Computed values

When HfNbVTiO8 (Pmmm) is calculated with PBE, the DOS near E_F (about ±0.4 eV) is 0.381 states/eV per atom, the spin polarisation near the Fermi level is 70.23 % and the largest atomic spin magnetic moment is 1.188 μB.